Computed values

crystal; space group; case; functional; result
beta-Mn2V2O7; C2/m; -2.4% biaxial strain in the (001) plane; PET-OMat-S (machine-learned potential); lowest optical phonon at the zone centre (negative if imaginary) 93.44 cm⁻¹
Y₂PdMn₃Sn₄; #115; -; AM05; "density of states within about 0.2 eV of the Fermi level 0.876 states/eV per atom; spin polarisation near the Fermi level -49.89 %; largest spin moment on one atom 3.651 μB"
SrCaHf2O6; Pmn21; -; SevenNet-0 (machine-learned potential); volume 13.4 Å³/atom
Ni₃Pt₄Cu; #123; at 10 GPa; r2SCAN; magnetic moment 0.50 μB/atom
Lu₂Bi₄O₉; #12; -; HSE06; theoretical smallest direct gap 1.957 eV
SrAuGe₃; #107; -; BEEF-vdW; theoretical band gap 0.00 eV
In3Ga2P2Bi3; R3m; -; r2SCAN; volume 30.7 Å³/atom
ordered Mg₀.₂₅Hg₀.₇₅S; #160; +3% biaxial strain in the (11-20) plane; GAM; volume 27.7 Å³/atom